First-principles data

[r2SCAN] wurtzite gallium(III) arsenide (space group P63mc): heat of formation = -0.44 eV/atom [experiment: GaAs (F-43m): formation enthalpy -71 kJ/mol, or -0.368 eV/atom (298 K)]
[HSE06] monoclinic Cs2Nd2(SeO3)(TeO3)I4 (space group Pm): heat of formation = -1.81 eV/atom
[r2SCAN] LaIn(BO3)2 (space group R-3): heat of formation = -2.79 eV/atom
[r2SCAN] hexagonal Sc2SeS (space group P63/mmc): heat of formation = -1.93 eV/atom
[r²SCAN+rVV10] FrPbF3 (space group R3m): heat of formation = -2.71 eV/atom
[r2SCAN] hexagonal aluminium orthoborate (AlBO3) (space group P-62c): heat of formation = -2.94 eV/atom
[r2SCAN] trigonal KBa3Mn6Ga2As8 (space group P-3m1): heat of formation = -0.79 eV/atom
[r2SCAN] B6TeO12 (space group R-3): heat of formation = -2.16 eV/atom
[r2SCAN] hexagonal CaCu2Si (space group P63/mmc): heat of formation = -0.35 eV/atom
[r2SCAN] monoclinic KNa5(PO4)2 (space group P21): heat of formation = -2.36 eV/atom
[r²SCAN+rVV10] Nb3TeIBr3Cl3 (space group P3m1): heat of formation = -1.19 eV/atom
[r2SCAN] Cs2BaW2O8 (space group C2/c): heat of formation = -2.61 eV/atom
[r2SCAN] monoclinic Sr2EuMgSi2O8 (space group P2/c): heat of formation = -3.24 eV/atom
[HSEsol] triclinic Hg3CdGa2S2Cl6 (space group P-1): heat of formation = -0.89 eV/atom
[r2SCAN] rhombohedral Hf3TiN4 (space group R-3m): heat of formation = -1.88 eV/atom
[r2SCAN] orthorhombic Ca2Pd2Zn (space group Immm): heat of formation = -0.70 eV/atom
[r2SCAN] AgAsS (space group Pnma): heat of formation = -0.12 eV/atom
[r²SCAN+rVV10] rhombohedral ZnGaSbTe (space group R3m): heat of formation = -0.34 eV/atom
[r2SCAN] tetragonal CoZn (space group P4/mmm): heat of formation = 0.01 eV/atom
[r2SCAN] MgTi(PO4)2 (space group C2/m): heat of formation = -2.78 eV/atom
[r²SCAN+rVV10] triclinic Cs6Ta5ReOCl2F32 (space group P1): heat of formation = -3.31 eV/atom
[r2SCAN] trigonal Cu15Zn8GeS24 (space group P3m1): heat of formation = -0.52 eV/atom
[optB86b-vdW] hexagonal SrSe2 (space group P63/mmc): heat of formation = -1.19 eV/atom
[HSE06] rhombohedral magnesium carbodiimide (MgCN2) (space group R-3m): heat of formation = -0.63 eV/atom [experiment: formation enthalpy -60.3 kcal/mol (298 K)]
[r2SCAN] cubic Fe4Ni6Pt3 (space group I-43m): heat of formation = -0.07 eV/atom
[r²SCAN+D4] tetragonal PaNTe (space group P4/nmm): heat of formation = -1.81 eV/atom
[r²SCAN+rVV10] cubic LiBa2Bi (space group Fm-3m): heat of formation = -0.66 eV/atom
[r2SCAN] NiCu5Be2 (space group P4/mmm): heat of formation = -0.14 eV/atom
[r2SCAN] hexagonal CaSiTeO6 (space group P-6c2): heat of formation = -2.30 eV/atom
[r²SCAN+U] rhombohedral CuBe3CoO5 (space group R3m): heat of formation = -2.24 eV/atom
[r²SCAN+U] hexagonal potassium hexafluoromanganate: heat of formation = -2.94 eV/atom
[r²SCAN+rVV10] tetragonal copper tungsten sulfide (Cu2WS4) (space group P-42c): heat of formation = -0.51 eV/atom